r²SCAN predicts that AgGa2Al6 in C2/c has a bare Drude plasma energy of 5.77 eV, a minimum principal-axis bare plasma energy ħω_p,min of 5.51 eV, a first (lowest) plasmon energy of 14.32 eV, a plasmonic quality factor −ε<sub>1</sub>/ε<sub>2</sub> at 633 nm of 1.3, a solar energy absorption of an opaque layer of 16 % and a visible light transmission (VLT) through a 10 nm film of 9 %.

r²SCAN predicts that Au5 Ba2 Ge1 in Imm2, orthorhombic has a bare Drude plasma energy of 2.82 eV, a minimum principal-axis bare plasma energy ħω_p,min of 1.83 eV, a first (lowest) plasmon energy of 8.88 eV, a solar energy absorption of an opaque layer of 47 %, a visible light transmission (VLT) through a 10 nm film of 34 % and a hyperbolic bandwidth of 0.00 eV.

r²SCAN gives La3 N1 Pd1 in Pnma, orthorhombic a bare Drude plasma energy of 2.39 eV, a minimum principal-axis bare plasma energy ħω_p,min of 2.13 eV, a first (lowest) plasmon energy of 11.34 eV, a plasmonic quality factor −ε<sub>1</sub>/ε<sub>2</sub> at 633 nm of 0.23, a solar energy absorption of an opaque layer of 47 % and a visible light transmission (VLT) through a 10 nm film of 41 %.

r²SCAN gives Cu4 Sr5 in P6<sub>3</sub>/mcm, hexagonal a bare Drude plasma energy of 2.46 eV, a minimum principal-axis bare plasma energy ħω_p,min of 2.13 eV, a first (lowest) plasmon energy of 5.97 eV, a plasmonic quality factor −ε<sub>1</sub>/ε<sub>2</sub> at 633 nm of 1.4, a solar energy absorption of an opaque layer of 35 % and a visible light transmission (VLT) through a 10 nm film of 56 %.

r2SCAN+rVV10 gives La3 S1 Sb2 in Immm, orthorhombic a bare Drude plasma energy of 3.37 eV, a minimum principal-axis bare plasma energy ħω_p,min of 3.22 eV, a first (lowest) plasmon energy of 1.04 eV, an extent of the optically clear region above the plasmon energy of 0.18 eV, a solar energy absorption of an opaque layer of 64 % and a visible light transmission (VLT) through a 10 nm film of 46 %.

r²SCAN gives Au2 Cu2 Sn1 in P4/mbm, tetragonal a bare Drude plasma energy of 6.61 eV, a minimum principal-axis bare plasma energy ħω_p,min of 6.50 eV, a first (lowest) plasmon energy of 12.11 eV, a plasmonic quality factor −ε<sub>1</sub>/ε<sub>2</sub> at 633 nm of 0.95, a solar energy absorption of an opaque layer of 23 % and a visible light transmission (VLT) through a 10 nm film of 25 %.

r²SCAN predicts that V4Ru5Zn in P4/mmm has a bare Drude plasma energy of 3.82 eV, a minimum principal-axis bare plasma energy ħω_p,min of 1.74 eV, a first (lowest) plasmon energy of 12.29 eV, a solar energy absorption of an opaque layer of 38 %, a visible light transmission (VLT) through a 10 nm film of 9 % and a hyperbolic bandwidth of 0.00 eV.

r²SCAN gives Ga1 Nb1 Zn1 in P4/nmm, tetragonal a bare Drude plasma energy of 2.79 eV, a minimum principal-axis bare plasma energy ħω_p,min of 2.67 eV, a first (lowest) plasmon energy of 17.59 eV, a solar energy absorption of an opaque layer of 46 %, a visible light transmission (VLT) through a 10 nm film of 22 % and a hyperbolic bandwidth of 0.00 eV.